Simulation summary

ScTiSbO6 (space group P-31c), Sb vacancy by r2SCAN with HSE06 band edges -> no. of unpaired e⁻ (charge -5) 0.00
(111) tetragonal CrCoPt2 surface (space group P4/mmm, no. 123), top layer CrCoPt2, then CrCoPt2 by r2SCAN meta-GGA -> vertical relaxation of surface cobalt (negative towards the centre of the slab) -0.05 Å, vertical relaxation of surface chromium (negative towards the centre of the slab) 0.04 Å, vertical relaxation of surface platinum (negative towards the centre of the slab) -0.04 Å
cubic tungsten dinitride (WN2) (space group Fd-3m, no. 227), self-localized hole by r2SCAN meta-GGA (remark: no self-trapped carrier was found) -> energy gain upon self-trapping 0.00 eV
monoclinic hafnium oxide (space group P2_1/c, no. 14), N(i) defect by HSE06 hybrid DFT (remark: N_i(-3) can rearrange into a lower defect; the host may rearrange around N_i(-3); N_i can rearrange into a lower defect) -> ε(−/3−) − E_v 3.76 eV, E_c − ε(−/3−) 1.93 eV
zinc blende cadmium sulfide, Fe(i) defect by HSE06 hybrid DFT (remark: further charges may be stable) -> ZPL energy for hole capture by the +1 charge state 1.77 eV, d_FC (hole capture, initial charge state +1) 0.94 eV, ⟨ħω⟩ (h⁺ capture, initial q = +1) 22 meV, lower bound on the Huang–Rhys factor S for hole capture in charge state +1 43.9, ΔE_b (classical, nonradiative hole capture, q = +1) 0.18 eV, E_em (radiative h⁺ capture, initial charge +1) 0.83 eV
α-lanthanum, isolated Al solute atom by r2SCAN meta-GGA (remark: it replaces La) -> dissolution energy from the elemental solute -0.69 eV, ΔH_soln (at solute saturation) 0.35 eV, volume change -33.9 Å³ per solute atom
half-Heusler LiCdAs (space group F-43m), (100) surface, ending in half a plane of LiCd over As by r2SCAN meta-GGA -> average surface stress (f_xx + f_yy)/2 (positive in tension) 0.0 N/m
(100) tetragonal ordered Ga0.5Al0.5Sb surface (space group P-4m2, no. 115), top layer GaSb, then AlSb, from the bulk band edges by HSE06 hybrid DFT -> electron affinity χ 3.92 eV
trigonal ordered Mg0.5Hg0.5S (space group P3m1, no. 156), Al(Mg) defect by HSE06 hybrid DFT -> ε(+/0) − E_v 1.71 eV, E_c − ε(+/0) 0.02 eV
dolomite-type MgSn(BO3)2, Va(Mg) defect by r2SCAN with HSE06 band edges (remark: further charges may be stable) -> zero-phonon line for electron capture in charge state -1 3.59 eV, Franck–Condon shift for electron capture at charge -1 1.29 eV, average vibrational quantum for electron capture by a centre of charge -1 93 meV, lower bound on the Huang–Rhys factor S for electron capture in charge state -1 13.8, classical NMP barrier (e⁻ capture, initial charge state -1) 1.03 eV, E_em (radiative e⁻ capture, initial charge -1) 2.31 eV
beta-silicon carbide, Sc(Si) defect by r2SCAN with HSE06 band edges (remark: further charges may be stable) -> ε(0/−) − E_v 0.69 eV, E_c − ε(0/−) 1.54 eV [experimental value: SiC (6H, P63mc): defect level above the valence band = 0.55 eV (for Sc, acceptor, thermal ionisation energy, one of two values, Hall or admittance spectroscopy), defect level above the valence band = 0.24 eV (for Sc, acceptor)]
(331) antifluorite dimagnesium carbide surface, top layer Mg, then C, from the bulk band edges by r2SCAN meta-GGA -> valence band maximum below the vacuum level 3.76 eV